DFT results

Within DD-PBE0 on HSE06 geometries, an Al_Sn-In_Sn pair in cassiterite (tin dioxide) (charge -1, spin 1/2, about Cs symmetry, nucleus: Al with 6 O at 1.86 to 2.06 Å, part of the defect, 2.06 Å from the atom with the most spin) is found to have a ²⁷Al CQ of -2.69 MHz and a spin density integrated over the atom's Voronoi cell of -0.008 electrons.
A C_O-Ge_Al pair in corundum (alumina) (charge +1, spin 1, about C1 symmetry, nucleus: Al with 5 O at 1.82 to 2.04 Å and 1 C at 2.11 Å, 2.11 Å from the atom with the most spin) was studied in PBEsol on HSE06 geometries, where its ²⁷Al CQ equals -4.23 MHz and its spin density integrated over the atom's Voronoi cell equals 0.039 electrons.
A Ca_Al-Zn_Al pair in aluminum nitride (charge 0, spin 1, about C1 symmetry, nucleus: Al with 4 N at 1.86 to 1.90 Å, 1.9 Å from the atom with the most spin, the higher in isotropic coupling's size of 2 such) was studied in DD-PBE0 on HSE06 geometries, where its ²⁷Al CQ equals 6.08 MHz and its spin density integrated over the atom's Voronoi cell equals -0.004 electrons.
Within PBEsol on HSE06 geometries, an Al_Zr-C_O pair in ordered Hf0.5Zr0.5O2 [Pc] (polar orthorhombic phase, Hf and Zr in alternate (001) planes, charge 0, spin 1/2, on the O site with 1 Hf and 2 Zr at a mean 2.11 Å, about C1 symmetry, nucleus: Al with 3 O at 1.77 to 1.85 Å and 1 C at 1.94 Å, part of the defect, 1.94 Å from the atom with the most spin) is found to have a ²⁷Al CQ of -18.0 MHz and a spin density integrated over the atom's Voronoi cell of 0.014 electrons.